Calculated properties

Calculations on single Mg atom on suspended graphene with a one-ring pore (six C atoms removed) and N substituted at its 6 rim sites with HSE06+rVV10 on r2SCAN+rVV10 geometries (remark: the same calculation in r2SCAN+rVV10 missed its lab check) yield an Eb at the lowest-energy site, relative to the free atom (positive = bound) of 3.95 eV and an energy at the most stable site relative to an adatom on the pristine sheet of -3.78 eV. With r2SCAN+rVV10, we obtain for bis(ethylbenzene)molybdenum adsorbed on bare Mo(110) surface (1.12 nm² supercell) (remark: a structure isn't fully relaxed; crowded by its periodic images; the adsorbed molecule has a nearly broken bond) a molecular ΔE_ads (negative for binding) of -4.01 eV. Calculations on one CO molecule in BPSG (Si28B6P4O75 model, Si:B:P = 14:3:2) (lowest-energy site in one cell, centered 2.84 Å from the nearest atom of the pristine glass, shortest O–O contact 2.89 Å) with r2SCAN+rVV10 (remark: not checked against measurements; the glass is a bond-switching model) yield an E_sol (vs. free gas, < 0 if bound) of -0.29 eV and a solution-energy zero-point correction ΔE_ZPE of 0.03 eV. Calculations on the As–Br pair (neutral atoms, isolated) (lowest-energy state found, with respect to the isolated atoms) with scalar-relativistic MP2 (remark: not checked against measurements) yield a pair interaction energy at an interatomic distance of 2 Å of -1.723 eV and a pair interaction energy at an interatomic distance of 2.2 Å of -2.526 eV. With r2SCAN-D4/SMD//B3LYP-D4 with 12 explicit outer waters, we obtain for the aqueous equilibrium [MoO4]²⁻ + C9H7NO ⇌ [MoO3(C9H6NO)(OH)]²⁻ (ligand, in any protonation state: 8-hydroxyquinolinate) (remark: not checked against measurements, and ωB97M-V/SMD's mean absolute error on binding constants is 1.8 log units) a log K at 25 °C of -0.9. Calculations on rock-salt AlN doped with 8.33 at.% Sc (cation basis) (zero stress, one Al44Sc4N48 special quasirandom structure (SQS)) with GGA-PBEsol (remark: the same calculation in r2SCAN+rVV10 missed its lab check) yield a relative energy with respect to the wurtzite phase of 159.8 meV per formula unit. Calculations on an O atom (bonded to 1 In, 1 Ga and 1 Zn; 2.99 Å from the defect) at interstitial H (charge -1; as a hydroxyl; nearest metals Ga at 2.3 Å, In at 2.5 Å, In at 2.7 Å, In at 2.9 Å and Zn at 3.2 Å) in amorphous In-Ga-Zn oxide (In:Ga:Zn = 2:2:1) with HSE06 on r2SCAN geometries (remark: such values missed their lab check; a learned potential made the glass; metals trap two of the electrons, and in HSE06 such forms are almost never as stable as charge +1) yield a ¹⁷O C_Q of 4.06 MHz. Calculations on an O atom (bonded to 4 In at 2.08 to 2.23 Å) in amorphous ternary oxide containing indium and gallium in a mole ratio of 3 to 1 (melt-quench model no. 3, without defects) with HSE06 on r2SCAN geometries (remark: such values missed their lab check; a learned potential made the glass) yield a ¹⁷O C_Q of -2.46 MHz. With r2SCAN-D4//ωB97X-D3(BJ), we obtain for the gas-phase ion-pair formation e⁻ + TiCp(OMe)2 → Ti(OMe)2⁺ + Cp⁻ + e⁻ (remark: not checked against measurements) a thermodynamic threshold energy at 0 K of 8.64 eV. Calculations on the P_Si–O_i pair in beta-Si3N4 (charge 0, spin 1/2, about Cs symmetry, nucleus: N with 3 Si at 1.74 to 1.75 Å, 2.8 Å from the atom with the most spin, mean of 2 alike) with r2SCAN on HSE06 geometries (remark: in a test radical the isotropic part was over 25% off the all-electron value) yield an isotropic ¹⁴N hfcc of 7.48 MHz and a ¹⁴N anisotropic hyperfine constant b (A∥ = a + 2b) of 4.19 MHz. Calculations on the gas-phase dissociative ionization e⁻ + CdMe → Cd⁺ + CH3 + 2 e⁻ with CCSD(T)//ωB97X-D3(BJ) (remark: not checked against measurements) yield a thermodynamic threshold energy at 0 K of 9.31 eV. With r2SCAN meta-GGA, we obtain for an O atom (neighbours Ga at 1.82 Å (which has 4 O), Ga at 1.91 Å (5 O), Ga at 1.93 Å (5 O); 2.64 Å from the defect) at an O vacancy (charge +2; the missing O was bonded to 3 Ga; nearest metals Ga at 2.6 Å, Ga at 2.8 Å, Ga at 2.8 Å, Ga at 3.0 Å and Ga at 3.2 Å) in amorphous form of Ga2O3 (remark: such values missed their lab check; a learned potential made the glass) a ¹⁷O C_Q of 4.86 MHz and an electric field gradient asymmetry parameter of 0.16. Calculations on one HF molecule on free-standing nanoporous monolayer h-BN (one six-atom ring removed, 6 rim atoms each terminated by one H) with RPBE-D3(0) on r2SCAN+rVV10 geometries (remark: r2SCAN+rVV10 missed its lab check on the few such cases measured) yield an adsorption energy at the physisorption minimum (negative for binding) of -0.280 eV. With ωB97X-D3(BJ), we obtain for the metathesis reaction SiHCl3 + SiH2I2 → SiCl3I + SiH3I in the gas phase a length of the newly formed Si–I bond in the first product of 2.39 Å, a Mayer bond order of the new Si-I bond in the first product of 1.24, a partial atomic charge (Hirshfeld) on Si in product 1 of 0.29 e, a distance between the newly bonded Si and H atoms in the second product of 1.48 Å, a Mayer bond order of the second product's new silicon–hydrogen bond of 0.95 and a Hirshfeld (stockholder) charge on the second product's Si atom of 0.28 e. Calculations on the reaction CH3Cl* → CH3* + Cl* on Si-terminated ZrSi2(021) (axes c < a < b) with rev-vdW-DF2 yield a C-Cl bond length in the transition state (breaking bond) of 2.35 Å, a magnitude of the TS imaginary frequency with the slab atoms held fixed of 318 cm^-1, a Q_ads^TS (Bader, net) of -0.46 e and a ZPVE correction to the forward barrier height of -0.11 eV. Calculations on a metal with a share of the trapped electrons at an O vacancy holding one H (charge -1; with two electrons trapped on metals) in amorphous ternary oxide containing indium and zinc in a mole ratio of 1 to 3 with LAK ΔSCF on r2SCAN geometries (remark: not checked against measurements; a learned potential made the glass; most sites may ionize in a larger cell; some sites include a lasting rearrangement of the glass; most sites are probably less stable than at charge +1) yield a 1σ of the In 3d CLS (N = 5 sites with In as that atom) of 0.22 eV and a 1σ of the Zn 2p CLS (N = 10 sites with Zn as that atom) of 0.32 eV. With scalar-relativistic r2SCAN, we obtain for the Ne–Sc pair (neutral atoms, isolated) (lowest state identified, spin-unrestricted SCF) (remark: spin-contaminated, so the true ground state's may differ) a N↑ − N↓ at 3 Å separation of 1 and a N↑ − N↓ at 3.25 Å separation of 1. With transition-state theory on r2SCAN+rVV10, we obtain for the reaction O-H* + HfCp2Cl2 → O-Hf(C5H5)2Cl* + HCl (HfCp2Cl2 = dichlorobis(cyclopentadienyl)hafnium) at a full inhibitor layer of acetic acid (bound by AcOH + OH* → C2H3O2* + H2O; 6.7 per nm²), less one molecule per cell, on amorphous HfO2 with 6.7 OH per nm² (1.19 nm² cell, gas at 10 Pa) (remark: not checked against measurements; a lower path may exist; a surface atom is drawn up, over an unknown barrier; an unconfirmed saddle; one patch of a glass that a learned potential made; with estimated vibrations) a log10(r_net / s⁻¹) per site at 150 °C, competing reactions neglected of -15.1, a log10(r_net / s⁻¹) per site at 250 °C, competing reactions neglected of -12.3 and a log10(r_net / s⁻¹) per site at 350 °C, competing reactions neglected of -10.4. With r2SCAN+rVV10, we obtain for the originally bare (0001) face of alpha-Al2O3 after uptake of 5.1 HCl molecules per square nanometer (1.37 nm² surface cell) a ΔE_vac vs. the unmodified surface (referenced to the potential deep in the slab) of 2.55 eV. With rev-vdW-DF2, we obtain for Al(CH3)* on Pt(111) (surface cell area 1.29 nm²) a φ (coverage 9.3 nm⁻²) of 4.27 eV, a mean Bader partial charge summed over each adsorbate, at 9.3 adsorbates per square nanometer of 1.37 e, a φ (coverage 10.1 nm⁻²) of 4.30 eV and a mean Bader partial charge summed over each adsorbate, at 10.1 adsorbates per square nanometer of 1.38 e. Calculations on trivalent Si center back-bonded to two Si atoms and one O atom near the Si(001)/Al2O3 interface (0.6 Å into the Si from interface 1, the upper (001) face of Si against Al2O3, total charge 0, reaction: Si• + NH3 → Si-NH2 + H) with RPBE (remark: one path at one site in one model; the bonds that change differ from those named; the released atom ends up bonded, not free; not checked against measurements) yield an activation energy of the reverse reaction of 0.11 eV. Calculations on trisilylamine adsorbed on fluorinated wurtzite ZnO(10-10), with 11.9 F per nm² (coverage 0.75 per nm², intact) with ωB97M-V//r2SCAN+rVV10 (remark: not checked against measurements; the surface is metastable, as it has a lower form; a bond of the surface opens) yield an adsorption energy (negative if bound) of -0.99 eV. Calculations on orthorhombic Pbcn Hf0.5Zr0.5O2 (-2% biaxial strain relative to the polar phase's (001) plane, lowest-energy orientation for this phase, one Hf16Zr16O64 SQS cell) with HSE06 on r2SCAN+rVV10 geometries (remark: not checked against measurements) yield an energy difference from the polar Pca2_1 film, E − E_film(Pca2_1) of -18.9 meV per formula unit. Calculations on the gas-phase dissociative ionization e⁻ + Al(OiPr)3 → Al(OiPr)2⁺ (rearranged) + OiPr + 2 e⁻ with ωB97M-V//ωB97X-D3(BJ) (remark: not checked against measurements) yield a thermodynamic threshold energy at 0 K of 11.44 eV. Calculations on CHC/PtSi(011), Si-terminated, axes b < a < c with RPBE//rev-vdW-DF2 (remark: the same calculation in rev-vdW-DF2 missed its lab check) yield a formation energy referenced to gas-phase CH4 and H2 of 3.81 eV. Calculations on the I1 stacking fault on (0001) in GaN (P63mc, #186) (3% tensile strain normal to the plane, including the work done against the constant normal stress, periodic repeat of 51 Å) with r2SCAN meta-GGA (remark: not checked against measurements) yield a computed band-gap shrinkage of 0.017 eV, a valence-band offset relative to the perfect crystal (positive when the edge is higher) of 0.007 eV and a CBM shift relative to the perfect crystal of -0.009 eV. Calculations on the gas-phase reaction Bi(OiPr)3 → Bi(OiPr)2 + OiPr with r2SCAN-D4//PBE0-D3(BJ) (remark: not checked against measurements) yield a bond dissociation enthalpy, ΔH_298 of 264.2 kJ/mol. With r2SCAN+rVV10, we obtain for the reaction Zn-O + H2O → Zn-OH + H-O of one molecule with one Zn-O bond in amorphous InGaZnO4 network (attack at the Zn of one ZnO4 unit, on a typical 1.89 Å bond whose leaving O is linked to 2 Ga and 1 Zn at 114° and 128° to it) (remark: a learned potential made the glass; other bonds change too) a ΔZPE of the pre-reaction complex (vs. free molecule + bare glass) of 0.12 eV. Calculations on the surface reaction NH3(ads) + I(ads) → NH2(ads) + HI(ads) on Al/Co-terminated CoAl(110) with optB88-vdW//rev-vdW-DF2 (remark: the same calculation in rev-vdW-DF2 missed its lab check) yield an activation energy relative to the separately adsorbed reactants of 1.92 eV. Calculations on acetic acid adsorbed on Co(0001), with a full layer of H in fcc hollows (molecularly adsorbed at 1.19 per nm²) with rev-vdW-DF2 (remark: not checked against measurements) yield an adsorption energy (negative if bound) of -0.29 eV. With r2SCAN+rVV10, we obtain for one He atom in amorphous SiO2 containing one OH for every six silicon atoms (simulated as Si36O75H6) (in the ring of 7 Si and 7 O forming one cell's limiting constriction, whose centre lies 2.19 Å from the nearest atom of the undistorted network, shortest contact 2.42 Å for He···O) (remark: the glass is a bond-switching model) a distance covered in the barrier-crossing hop of 4.4 Å, a maximum net host-atom displacement Δr_max for the jump of 0.1 Å, a diffusion barrier of that individual hop from its less stable site, with coarser settings of 0.09 eV and an ETS − E(deeper site) for that single hop at coarser settings of 0.20 eV. With RPBE-D3//r2SCAN+rVV10, we obtain for O2 on the (100)-(2×1) face of diamond with one H per dimer atom (molecularly adsorbed at 0.99 per nm²) (remark: not checked against measurements) an adsorption energy (negative if bound) of -0.10 eV.